Calculated properties

With DFT-HSE06, we obtain for K₂CaSn₂S₄ [C2/m] an a-axis lattice constant of 16.26 Å, a lattice parameter b of 4.060 Å, a c-axis length of 10.68 Å, a ρ of 2.828 g/cc, a mean distance to the closest neighbouring atom of 2.705 Å and a β angle of the conventional unit cell of 126.3 deg. Calculations on Cs₂Cd₂SPo₂ (010) [C2/m] (11.8 Å thick film) with DFT-HSE06 yield a calculated smallest direct gap of 2.092 eV. Calculations on a (112̄0) surface slab of Y₂PtTe (slab thickness of about 10 Å, indexed in the ordered cell, Pt atoms nearest the surface replaced with Ir) with DFT-PBEsol yield a mean distance to the closest neighbouring atom of 2.804 Å, a thickness t measured between outermost atomic centres of 8.642 Å and a nearest-neighbor distance between a substituted site and the rest of the film of 2.686 Å. Calculations on MgNiO₃ (0001) [R3̄] (4.5 Å thick film) with DFT-HSE06 yield a conduction band minimum below the vacuum level of 2.29 eV. With DFT-PBEsol, we obtain for HfZrCoAs [P21/m] a ΔEf of -0.84 eV/atom. With DFT-PBEsol, we obtain for ordered PbSe₀.₇₅Te₀.₂₅ [Fmmm] a V/N of 29.7 A^3/atom. Calculations on Ta₆Al₇ [R3̄m] with DFT-HSE06 (remark: doubtful: it includes the strain energy of another functional's geometry) yield a ΔEf of -0.31 eV/atom. With DFT-HSE06, we obtain for CaYRh₂ (110) [P4/mmm] (7.1 Å thick film) (remark: doubtful: it includes the strain energy of another functional's geometry) an E_surf of 1.27 J/m^2. With DFT-r2SCAN, we obtain for a neutral Cr vacancy (site 2 of 4) in Ta3Cr8Ga [P3m1] (36-atom cell) a D(E) averaged from about 0.4 eV below to about 0.4 eV above EF of 0.812 states/eV per atom. With DFT-r2SCAN, we obtain for substitutional germanium on the silicon site (GeSi) in Heusler MnCo₂Si [Fm3̄m] (1/8 substitution) a substitution energy E_sub of 0.86 eV. With DFT-HSE06, we obtain for Hf₃NiGe₂ (100) [Pnma] (10.6 Å thick film) a work function Φ of 4.27 eV. With MACE-MPA-0 (machine-learned potential), we obtain for Tl₆AsPO₈ [P3] a V/N of 23.4 A^3/atom. With DFT (LDA), we obtain for a neutral missing tungsten atom (VW) in UWB₄ [Cmmm] (cell size N_atoms = 24) (remark: doubtful) a total spin moment ms of the cell of 0.001 Bohr magnetons. Calculations on a (010) surface slab of InAuZrTe₃ (slab thickness of about 8 Å, indexed in the ordered cell, In atoms nearest the surface replaced with Tl) with DFT (LDA) yield a D(E) averaged from about 0.2 eV below to about 0.2 eV above EF of 0.142 states/eV per atom. Calculations on a sheet of CuBiSeTe [R-3m] (1 layer) with rev-vdW-DF2 yield a conduction band minimum below the vacuum level of 4.88 eV. Calculations on Hf₂₄Ga₆SiC₁₇ [P31m] with DFT-r2SCAN yield a D(E) averaged from about 0.4 eV below to about 0.4 eV above EF of 0.192 states/eV per atom. With r2SCAN+SOC, we obtain for a neutral missing aluminum atom (Va_Al) in V₄AuAlC₂ [P6̄m2] (32-atom supercell, referenced to the pure elements) (remark: doubtful: it includes the strain energy of another functional's geometry) a defect formation energy of 3.11 eV. With BEEF-vdW, we obtain for substitutional lead on the aluminum site (PbAl) in Mn₂CoAl [F4̄3m] (1/8 substitution) (remark: doubtful: it includes the strain energy of another functional's geometry) a substitution energy E_sub of 2.32 eV. Calculations on a neutral missing tellurium atom (VTe) (site 2 of 3) in ordered Mg₀.₂₅Hg₀.₇₅Te [Pmn2₁] (cell size N_atoms = 32) with DFT-PBEsol yield a calculated largest gap near EF of 0.609 eV and a calculated energy separation between the highest filled and lowest empty states of 0.609 eV. With DFT-r2SCAN, we obtain for Fe₃CoRh₄As₈ [Cm] a ΔEf of -0.26 eV/atom. Calculations on ScAg₄ (110) [I4/m] (13.8 Å thick film) with r2SCAN+SOC (remark: doubtful: it includes the strain energy of another functional's geometry) yield an E_surf of 1.35 J/m^2. With PBEsol+SOC, we obtain for a (001) surface slab of CoNi₂Al₂ (slab thickness of about 7 Å, indexed in the ordered cell, Ni atoms nearest the surface replaced with Pt) a D(E) averaged from about 0.2 eV below to about 0.2 eV above EF of 0.398 states/eV per atom. Calculations on substitutional gallium on the germanium site (GaGe) in Mg₂Rh₅B₂Ge [P4/mbm] (1/4 substitution) with r2SCAN+SOC yield a D(E) averaged from about 0.4 eV below to about 0.4 eV above EF of 0.222 states/eV per atom. With WC, we obtain for Pt₂Al₃ [P3̄m1] a D(E) averaged from about 0.4 eV below to about 0.4 eV above EF of 0.190 states/eV per atom.